First-principles data

Task: estimate the r2SCAN+rVV10//rev-vdW-DF2 result for Cp-covered Co/Si-terminated CoSi2(110) (1.62 nm² cell) (remark: not checked against measurements; the surface itself rearranges).
Answer: mean formation energy per adsorbate (3.1 per nm², against CH4(g) and H2(g)) 5.67 eV

Q: What does r2SCAN+rVV10//rev-vdW-DF2 give for an adsorbate layer of Al(CH3) on RuAl(100) with Al termination (1.07 nm² cell) (remark: not checked against measurements)?
A: The mean formation energy per adsorbate (0.9 per nm², against Al(s), CH4(g) and H2(g)) is 1.31 eV, the mean formation energy per adsorbate (4.7 per nm², against Al(s), CH4(g) and H2(g)) is 0.27 eV, the mean formation energy per adsorbate (6.5 per nm², against Al(s), CH4(g) and H2(g)) is 0.26 eV, the mean formation energy per adsorbate (8.4 per nm², against Al(s), CH4(g) and H2(g)) is 0.43 eV and the mean formation energy per adsorbate (9.3 per nm², against Al(s), CH4(g) and H2(g)) is 0.49 eV.

Task: estimate the rev-vdW-DF2 result for an adlayer of MeCp on Hf/N-terminated HfN(100) (1.03 nm² cell) (remark: not checked against measurements; a forced packing, past saturation; the program warned about an electronic state).
Answer: mean formation energy per adsorbate (4.9 per nm², against CH4(g) and H2(g)) 5.77 eV

Task: estimate the r2SCAN+rVV10//rev-vdW-DF2 result for an atomic titanium overlayer on the silicon-terminated (210) face of TiSi (unit cell with b < c < a) (0.97 nm² cell) (remark: not checked against measurements; lies above a mixture of thinner and denser layers in rev-vdW-DF2; the program warned about an electronic state).
Answer: mean formation energy per adsorbate (6.2 per nm², against Ti(s)) 0.65 eV, mean formation energy per adsorbate (8.2 per nm², against Ti(s)) 0.51 eV and mean formation energy per adsorbate (10.3 per nm², against Ti(s)) 0.41 eV